Computed values

## PbMgS2 (space group R3m), under 6 GPa pressure
rev-vdW-DF2 results
electron effective mass: 0.50 m_0

## SiGe (space group R-3m), +1% uniaxial strain along [0001]
DFT-LDA results
remark: doubtful: the gap is so narrow that the bands may be inverted
electron effective mass: 0.19 m_0

## InGa3Se4 (space group Cm), +1.5% uniaxial strain parallel to [100]
PBE+D3 results
electron effective mass: 0.11 m_0

## calcite-type scandium borate (space group R-3c)
SCAN results
electron effective mass: 1.45 m_0

## Pb2BiNbO6 (space group Pmm2), in the Ba2BiNbO6 lattice
revTPSS results
electron effective mass: 0.46 m_0

## GaSc3O6 (space group R3), (0001) in-plane biaxial strain of +2%
GGA-PBEsol results
electron effective mass: 1.86 m_0

## CuInSSe (space group Cc)
PBE+U results
electron effective mass: 0.05 m_0

## calcium peroxide (space group I4/mmm), in the SrO2 lattice
r²SCAN results
electron effective mass: 1.00 m_0

## ScGe2SbTe5 (space group P3m1), (10-10) in-plane biaxial strain of +1%
rev-vdW-DF2 results
remark: doubtful: the k-points may have missed a band edge, or a crossing of bands
electron effective mass: 0.16 m_0

## HgZn3Te4 (space group P3m1)
GGA-PBEsol results
electron effective mass: 0.05 m_0

## gallium telluride, two-dimensional (2D) nanosheet
PW91 results
electron effective mass: 0.27 m_0

## GeBi3SbTe7 (space group P3m1)
DFT-LDA results
remark: doubtful: the gap is so narrow that the bands may be inverted
electron effective mass: 0.11 m_0

## AgHV2O6 (space group R3)
GGA-PBEsol results
electron effective mass: 1.64 m_0

## BaSrTi2O6 (space group Pmm2)
GGA-PBE results
electron effective mass: 0.63 m_0

## W4S7Se (space group P3m1), -2% uniaxial strain along [11-20]
rev-vdW-DF2 results
remark: doubtful
electron effective mass: 0.56 m_0

## barium titanate (space group Pm-3m), in the PbTiO3 lattice
DFT-LDA results
electron effective mass: 0.52 m_0
measured: BaTiO3 (P4mm): electron mass 6.5 m_e (n-type)

## chalcostibite copper antimony disulfide, (001) in-plane biaxial strain of +1.6%
GGA-PBE results
electron effective mass: 0.42 m_0

## Tl2ClI (space group Amm2), -3% uniaxial strain parallel to [100]
GGA-PBEsol results
electron effective mass: 0.32 m_0

## Ge2Y2Te5 (space group P-3m1)
rVV10 results
electron effective mass: 0.18 m_0

## ZrGeSi2O8 (space group P1)
GGA-PBE results
electron effective mass: 0.74 m_0

## WMoO6, two-dimensional (2D) nanosheet, -2% equibiaxial in-plane strain
GLLB-SC results
electron effective mass: 0.48 m_0

## GaAlS3 (space group R-3)
GGA-PBE results
electron effective mass: 0.13 m_0

## AgSbO2 (space group C2/m)
AM05 results
electron effective mass: 0.61 m_0

## Cs2PtC2 (space group P-3m1), (10-10) in-plane biaxial strain of -0.75%
r²SCAN results
electron effective mass: 0.31 m_0